Calculations on K on the C site in β-carborundum with DFT-r2SCAN yield a nearest-neighbour K–Si distance, charge state +4 of 2.58 Å, a potassium displacement from the lattice site in the +4 charge state of 0.05 Å, a nearest-neighbour K–Si distance, charge state +3 of 2.61 Å, a potassium displacement from the lattice site in the +3 charge state of 0.06 Å, a nearest-neighbour K–Si distance, charge state +2 of 2.62 Å and a potassium displacement from the lattice site in the +2 charge state of 0.06 Å.
With DFT-r2SCAN, we obtain for a K substitutional in elemental silicon-I (remark: this charge state isn't settled) a nearest-neighbour K–Si distance, charge state +2 of 2.97 Å, a potassium displacement from the lattice site in the +2 charge state of 0.50 Å, a nearest-neighbour K–Si distance, charge state +1 of 2.99 Å and a potassium displacement from the lattice site in the +1 charge state of 0.76 Å.